Calculated properties

| formula | case | method | remark | reaction energy (electronic) [eV] | Gibbs free energy of reaction at 200 °C and 1 bar partial pressure of each gas [eV] | Gibbs free energy of reaction at 300 °C and 1 bar partial pressure of each gas [eV] | Gibbs free energy of reaction at 400 °C and 1 bar partial pressure of each gas [eV] |
|---|---|---|---|---|---|---|---|
| PtF6(g) + Al(CH3)3(g) → Pt(s) + AlF3(g) + 3 CH3F(g) | - | RPBE//rev-vdW-DF2 | this method missed its lab check, putting depositions too far uphill | -10.57 | -11.57 | -11.79 | -12.01 |
| reaction 2 RuAl(s) + Al(CH3CH(CH2)CH3)3(g) → Ru2Al3(s) + 21/4 C(s) + 27/4 CH4(g) | - | rev-vdW-DF2 | this method missed its lab check, putting depositions too far uphill | -3.47 | -7.30 | -8.00 | -8.69 |
| reaction 5 AlH3(N(CH3)3)(g) + 2 NiCp(NO)(g) → Ni2Al3(s) + 2 AlCp(g) + 5 N(CH3)3(g) + 5/2 H2(g) + 2 NH3(g) + 2 H2O(g) | - | RPBE//rev-vdW-DF2 | this method missed its lab check, putting depositions too far uphill | -8.76 | -12.20 | -13.03 | -13.85 |
| reaction Ni(EtCp)2(g) + 4 SiH2I2(g) → NiSi2(s) + 2 cyclo[C(CHCH3)CHCHCHCH](g) + 2 SiI4(g) + 5 H2(g) | - | RPBE//rev-vdW-DF2 | this method missed its lab check, putting depositions too far uphill | 0.36 | -2.04 | -2.46 | -2.88 |
| reaction RuCp2(g) + 15/2 O3(g) → Ru(s) + 10 CO2(g) + 5/2 H2(g) + 5/2 H2O(g) | - | r²SCAN+rVV10//rev-vdW-DF2 | this method missed its lab check, putting depositions too far uphill | -59.52 | -63.70 | -64.57 | -65.43 |
| reaction 5 MoH2Cp2(g) + 6 SiH3Cl(g) → Mo5Si3(s) + 10 CpH(g) + 3 SiCl2(g) + 9 H2(g) | - | r²SCAN+rVV10//rev-vdW-DF2 | this method missed its lab check, putting depositions too far uphill | 2.92 | -4.71 | -6.29 | -7.84 |
| reaction 5 Ti(N(CH3)2)4(g) + 4 SiCl4(g) -> Ti5Si4(s) + 20 CH3NCH2(g) + 2 H2(g) + 16 HCl(g), per formula unit of Ti5Si4 | - | r²SCAN+rVV10//rev-vdW-DF2 | this method missed its lab check, putting depositions too far uphill | 41.35 | 17.95 | 13.76 | 9.56 |
| the reaction Co(iPr-dad)2(g) + 2 SiH4(g) → CoSi2(s) + 2 iPr-dad(g) + 4 H2(g) | iPr-dad: 1,4-diisopropyl-1,4-diazabutadiene | optB88-vdW//rev-vdW-DF2 | this method missed its lab check, putting depositions too far uphill | -0.73 | -2.77 | -3.16 | -3.55 |
| reaction Ir(C2H4)2Cp(g) + 9/16 N2H4(g) → Ir(s) + 7/8 CpH(g) + 7/4 C2H4(g) + 9/8 HCN(g) + 15/16 H2(g) | - | rev-vdW-DF2 | this method missed its lab check, putting depositions too far uphill | 1.12 | -1.54 | -2.02 | -2.49 |
| reaction TiBr4(g) + 8 SiH2I2(g) → TiSi2(s) + 4 SiI4(g) + 2 SiBr2(g) + 8 H2(g), per TiBr4 consumed | - | rev-vdW-DF2 | this method missed its lab check, putting depositions too far uphill | 2.39 | -0.04 | -0.48 | -0.93 |
| reaction Rh(acac)(CO)2(g) + 1/2 CH3OH(g) → Rh(s) + Hacac(g) + 1/2 HCHO(g) + 2 CO(g) | Hacac: acetylacetone (enol), acac: acetylacetonate | optB88-vdW//rev-vdW-DF2 | this method missed its lab check, putting depositions too far uphill | 1.69 | 0.12 | -0.17 | -0.45 |
| reaction Ni(iPr-amd)2(g) + Al(CH3CH(CH2)CH3)3(g) → NiAl(s) + HiPr-amd(g) + 2 CH3C(CH2)CH3(g) + CH3CHCH2(g) + 2 CH3CCH(g) + CH3CN(g) + HCN(g) + 9/2 H2(g) | HiPr-amd: N,N'-diisopropylacetamidine, iPr-amd: N,N'-diisopropylacetamidinate | r²SCAN+rVV10//rev-vdW-DF2 | this method missed its lab check, putting depositions too far uphill | 9.26 | 0.07 | -1.54 | -3.15 |